First-principles data

InGaZnO<sub>4</sub> with an amorphous structure, Zn atom (neighbours O at 1.85, 1.90 and 2.00 Å; nearest metal Zn at 3.00 Å; 2.04 Å from the defect) at an O vacancy (charge +2; the missing O was bonded to 1 Ga and 2 Zn; nearest metals Zn at 2.0 Å, Zn at 2.0 Å, Ga at 2.6 Å, Ga at 2.9 Å and In at 3.7 Å) by HSE06 ΔSCF on r2SCAN geometries (remark: not checked against measurements; a learned potential made the glass; includes a lasting rearrangement of the glass; without the cell's charged background, about 0.2 eV higher per unit of positive charge) → zinc 2p core-level binding energy minus its mean value in the film without defects 0.99 eV